Calculated properties

[r²SCAN] D019 MoIr3: net magnetic moment = 0.00 μB per atom
[r²SCAN+rVV10] CaBi2Te4 [#166]: formation energy = -0.73 eV per atom
[r²SCAN] Mn3FeSe5 [#1]: largest atomic moment = 4.08 μB, magnetisation = 0.47 T, size of the spin polarisation at Fermi level = 100 %, lead of parallel spins over the best other order = -189 meV per magnetic atom
[HSE06] Sr3CdBr8 [#166]: computed least direct gap = 3.77 eV
[r²SCAN+U] CdI2-type VCl2: density = 2.95 g/cm³, energy above competing phases = -225 meV/atom [observed: density 3.09 g/cm³ (293 K)]
[r²SCAN+rVV10] LiAsF6 [#148]: volume = 11.0 Å³ per atom
[r²SCAN+rVV10] TaReTe4 [#51]: volume = 26.2 Å³ per atom
[r²SCAN] Ba2BiScO6 [#225]: volume = 14.7 Å³ per atom
[r²SCAN+U] LiCoMnO4 [#91] (remark: the magnetic order is undecided): largest atomic moment = 2.65 μB, magnetisation = 0.54 T, lead of parallel spins over the best other order = 0.0 meV per magnetic atom
[HSE06+D3] BiBO3 [R3m]: computed least direct gap = 4.94 eV, density = 7.39 g/cm³
[r²SCAN] Nb3MnP4 [P-3m1]: volume = 15.7 Å³ per atom
[r²SCAN] Li3Ni7Zn2B6 [#21]: formation energy = -0.31 eV per atom
[PBEsol, harmonic] TbAu2Pb5 [P4/nmm]: lowest optical phonon at Γ (negative if imaginary) by PBEsol = 13 cm⁻¹, highest phonon at Γ without the LO shift by PBEsol = 135 cm⁻¹, lowest phonon among the waves that double the cell (negative if imaginary) by PBEsol = 7 cm⁻¹, most imaginary phonon (negative, or 0 if there is none) by PBEsol = 0 cm⁻¹, top of the phonon spectrum by PBEsol = 152 cm⁻¹, mean phonon frequency by PBEsol = 63 cm⁻¹
[r²SCAN+U+rVV10] CaLaMnO4 [#39]: volume = 12.9 Å³ per atom
[r²SCAN+U] NiFe3O5F [#5]: net magnetic moment = 0.00 μB per atom
[HSE06] NaCl3 [#63]: computed least direct gap = 3.92 eV